With r2SCAN with semicore states, we obtain for an O atom (bonded to 2 In and 1 Ga at 1.82 to 2.11 Å) (the higher in coupling of 2 such) in low-density amorphous InGaZnO₄ (4.75 g/cm³) (non-defective cell, melt-quench realization 5) (remark: such values missed their lab check; a learned potential made the glass) a nuclear quadrupole coupling constant C_Q of ¹⁷O of 5.23 MHz.